Computed values

monoclinic InGaZnO₄ (space group P2/m, #10), Li-W pair (Li_Zn–W_In), Ga and Zn ordered in rows, charge 0, spin 1, on the In site with 6 O at a mean 2.19 Å, about C1 symmetry, nucleus: W with 6 O at 1.98 to 2.13 Å, part of the defect and with the most spin by PBEsol on HSE06 geometries (remark: transition-metal guests' couplings missed their lab check; sensitive to the k-mesh; rough, as it's sensitive to the k-mesh; the orbital term is left out, and may be large; the isotropic part lacks core polarization) => axial hyperfine parameter b for ¹⁸³W (with A∥ = a + 2b) 14.9 MHz
wurtzite AlN (space group P63mc), W on Al's site, charge +2, spin 1/2, about Cs symmetry, nucleus: W with 4 N at 1.90 to 1.96 Å, part of the defect and with the most spin by DD-PBE0 on HSE06 geometries (remark: transition-metal guests' couplings missed their lab check; the orbital term is left out, and may be large; the isotropic part lacks core polarization) => axial hyperfine parameter b for ¹⁸³W (with A∥ = a + 2b) 27.2 MHz
3C-SiC (space group F4̄3m, #216), W incorporated on the Si sublattice (W_Si), 3C polytype, charge +1, spin 1/2, about D2d symmetry, nucleus: W with 4 C at 1.99 Å, part of the defect and with the most spin by DFT-HSE06 (remark: transition-metal guests' couplings missed their lab check; the orbital term is left out, and may be large; the isotropic part lacks core polarization; in a test radical the isotropic part was over 25% off the all-electron value) => axial hyperfine parameter b for ¹⁸³W (with A∥ = a + 2b) -25.9 MHz
monoclinic HfO₂, Sc-W pair (Sc_Hf–W_Hf), charge 0, spin 1/2, about C1 symmetry, nucleus: W with 7 O at 1.90 to 2.22 Å, part of the defect and with the most spin by DD-PBE0 on HSE06 geometries (remark: transition-metal guests' couplings missed their lab check; the orbital term is left out, and may be large; the isotropic part lacks core polarization) => axial hyperfine parameter b for ¹⁸³W (with A∥ = a + 2b) 34.8 MHz